DFT results

Ba3SrZn3F14 (P31m)
functional: GLLB-SC
calculated band gap: 8.79 eV

aluminum telluride (I4_1md)
functional: hybrid DFT (HSE06)
calculated band gap: 2.44 eV
experiment: Al2Te3 (phase not stated): band gap = 2.4 eV

Ta4W4Mo3 (C2/m), (100)-oriented surface, thickness t = 14.3 Å
functional: HISS
calculated band gap: 0.00 eV

InCu3O2 (Cmce)
functional: HSEsol
calculated band gap: 0.00 eV

ordered Rb0.5K0.5C (Pnma), (010)-oriented surface, thickness t = 5.7 Å
functional: HISS
calculated band gap: 3.86 eV

Sc6Si2C (Fm-3m), (111)-oriented surface, thickness t = 15.0 Å
functional: HSE12s
calculated band gap: 0.00 eV

RuPdZnGa (F-43m), (110)-oriented surface, thickness t = 8.5 Å
functional: MS0
calculated band gap: 0.00 eV

InGa2N2As (Imm2), (100)-oriented surface, thickness t = 3.4 Å
functional: DFT-PBEsol
calculated band gap: 0.35 eV

As7P (P1)
functional: vdW-DF2
calculated band gap: 0.36 eV

V2MoSi (Ama2), (110) surface, 9.6 Å film
functional: hybrid DFT (HSE06)
calculated band gap: 0.00 eV

NiGa3 (P4_2/mnm)
functional: DFT (LDA)
calculated band gap: 0.00 eV

Cr2Ta2C3 (C2/m), (001) surface, 9.7 Å film
functional: PBEsol+SOC
calculated band gap: 0.00 eV

BaV2CoO8 (P-3), (11-20)-oriented surface, thickness t = 7.7 Å
functional: HISS
calculated band gap: 3.27 eV

Y4SnSbSeS (P2/m)
functional: WC
calculated band gap: 0.00 eV

Cs3Te2Se2 (P-1), (110)-oriented surface, thickness t = 8.8 Å
functional: DFT-PBEsol
calculated band gap: 1.00 eV

Sc5HfZn6, (010) surface slab, ~14 Å thick ({110} of the parent cubic lattice), outermost Sc replaced by Y
functional: HSEsol
calculated band gap: 0.00 eV

RbKCu2H4 (F-43m)
functional: DD-r2SCANH
remark: doubtful: the cell's symmetry or starting geometry may have kept it from a lower structure
calculated band gap: 3.94 eV

CrAlSe3 (Cmc2_1)
functional: rev-vdW-DF2
calculated band gap: 0.57 eV

potassium chloride
functional: MS2
calculated band gap: 5.91 eV
experiment: band gap = 8.4 eV (direct)

MnRh5Cu2 (I4/mmm)
functional: hybrid DFT (HSE06)
calculated band gap: 0.00 eV

Y5RuAg4 (P4/mmm), (101)-oriented surface, thickness t = 10.3 Å
functional: HSE12s
calculated band gap: 0.00 eV

K8Au4P2BiSb (Imm2)
functional: DFT (LDA)
calculated band gap: 0.86 eV

Pd2Zn5, (100) surface slab, approximately 13 Å thick, with Mg on the outermost Zn sites
functional: hybrid DFT (HSE06)
calculated band gap: 0.00 eV

SrLaPt2P2 (P-3m1), (11-20) surface, 8.3 Å film
functional: hybrid DFT (HSE06)
calculated band gap: 0.00 eV